DFT results

| crystal | symmetry | theory | L* value | a* value | b* | metric chroma C*ab |
|---|---|---|---|---|---|---|
| HfZrCTe | #186 | r2SCAN | 71 | 4 | 10 | 11 |
| Hf2ZnB2 | #65 | r2SCAN | 73 | -1 | 0.00 | 1 |
| La4MgAl2 | R-3m | r2SCAN | 79 | 1 | -4 | 4 |
| Ti6CN | C2/m | r2SCAN | 76 | 1 | 2 | 2 |
| La4RuAg | #216 | r2SCAN | 81 | 0.00 | 4 | 4 |
| Y2AgS | #63 | r2SCAN | 78 | 2 | 26 | 26 |
| Sr2AuBi2 | #12 | r2SCAN+rVV10 | 73 | -1 | 0.00 | 1 |
| Ca2LaAl6 | #191 | r2SCAN | 81 | 1 | 2 | 2 |